| formula | symmetry | case | method | result |
|---|---|---|---|---|
| ordered Ta0.5Nb0.5N | Cm | neutral Ta_Nb (site 2 of 2), 24 atoms/cell | r2SCAN meta-GGA | N(E) within ~0.4 eV of EF 0.062 states/eV per atom |
| InRbTe2 | I4/mcm | - | DFT (PBEsol) | computed minimum direct band gap 1.326 eV |
| ordered SrZr0.5Ti0.5O3 (100) surface | I4/m | film 11.4 angstroms in thickness | DFT (PBE) | mean nearest-neighbour distance 2.057 Å; distance between the top and bottom atomic planes of the slab 10.53 Å; minimum interatomic distance 1.772 Å |
| ordered Bi2S1.5Se1.5 | - | 2D slab | HSE06 hybrid DFT | computed energy band gap 1.7 eV |
| NiAs-type PtSb | P63/mmc | (11-20) surface, 6.3 Å film | DFT (PBE) | work function φ 4.7 eV |
| CrSr2O4Cl | Pbcm | - | r2SCAN meta-GGA | computed largest eigenvalue gap in the neighborhood of the Fermi level 2.172 eV; computed highest occupied to lowest unoccupied eigenvalue gap 0.337 eV |
| Zn3SSe2 (10-10) surface | P6_3mc | film 10.3 angstroms in thickness | RPBE+U | computed energy band gap 2.1 eV |
| ordered PtGe0.5Si0.5 (100) surface | Pmma | film 4.9 angstroms in thickness | DFT (PBEsol) | N(E) within ~0.2 eV of EF 0.177 states/eV per atom |